Computed values

Calculations on Cl_O (site 2 of 5) in LuScHfO5 (No. 36) (1 out of 20) with DSH yield a calculated largest energy gap near the Fermi level of 3.273 eV, a calculated occupied-unoccupied gap of 2.556 eV, a total spin moment per cell of 1 μ_B and a highest spin magnetic moment among all atomic sites of 0.050 μ_B. Calculations on Ga2NP (No. 26) with DFT (r2SCAN) yield a calculated band-gap energy of 0.55 eV. With SOGGA, we obtain for the (001) surface of YCoGe2 (Cmcm) (6.1 Å film) (remark: doubtful: it includes the strain energy of another functional's geometry) a surface formation energy of 1.46 J m⁻². With DFT (r2SCAN), we obtain for Ru_V (7-fold site) in V5S4 (No. 87) (20% Ru doping) a near-Fermi-level density of states (DOS, window half-width ≈ 0.4 eV) of 0.599 states/eV per atom. Calculations on Cr_Ta (site 1 of 2) in 6R-TaSe2 (1 out of 8) with HSE03 yield a highest spin magnetic moment among all atomic sites of 3.044 μ_B. Calculations on Zn13Fe2S6Se9 (P1) (far pair) with MACE-MPA-0+D3(BJ) (machine-learned potential) yield a pair interaction energy E_int (negative values indicate attraction) of -0.046 eV. Calculations on a (001)-oriented surface of Ni4InSn6 (No. 121) (film thickness 14.1 Å) with SCAN+rVV10 yield a work function Φ of 4.64 eV. Calculations on a (100)-oriented surface of ZrMoGe (No. 62) (film thickness 14.0 Å) with DFT (r2SCAN) yield an average nearest-neighbor distance ⟨dNN⟩ of 2.624 Å, a slab thickness between the outermost nuclei of 12.87 Å and a minimum distance between any two atoms of 2.470 Å. With r2SCAN+SOC, we obtain for neutral B_i in La8SnSb3Te4 (No. 166) (32 atoms per supercell, pure elements as reference) (remark: doubtful: it includes the strain energy of another functional's geometry) an E_f of 2.23 eV. Calculations on Al substituting for Zn (site 1 of 3) in MgLa2Zn4Si3 (C222) (1 in 12) with hybrid DFT (HSE06) yield a substitution energy of 0.28 eV. Calculations on As_Ta in L12 TaCo3 (No. 221) (1 out of 8) with DFT (r2SCAN) yield a substitution energy of 1.42 eV. Calculations on ordered Mg0.25Cd1.75Si (No. 215) with DFT-PBEsol yield a near-Fermi-level density of states (DOS, window half-width ≈ 0.4 eV) of 0.218 states/eV per atom and a formation energy referenced to the Fm-3m phases of Mg2Si and Cd2Si of -6.834 meV/atom. With DFT (r2SCAN), we obtain for neutral V_Al (site 2 of 3) in RuCo2Ni3Al6 (No. 107) (24-atom supercell) an average displacement of first-nearest-neighbor atoms away from the defect site of -0.026 Å and a largest displacement magnitude among host-lattice atoms of 0.094 Å. With BEEF-vdW, we obtain for the (11-20) surface of V2RhC (R3m) (5.7 Å film) (remark: doubtful: it includes the strain energy of another functional's geometry) a surface formation energy of 2.86 J m⁻². Calculations on Cu_Co in MgTl2CoF6 (No. 225) (1 out of 4) with DFT (r2SCAN) yield a lattice constant a of 8.201 Å, an average distance from the dopant site to its 6 nearest neighbors of 2.115 Å and a per-atom volume change ΔV/V0 of 0.135 %. Calculations on a (010)-oriented surface of ordered Bi2Se0.5Te2.5 (No. 12) (film thickness 8.7 Å) with hybrid DFT (HSE06) yield an E_vac − E_CBM of 4.68 eV.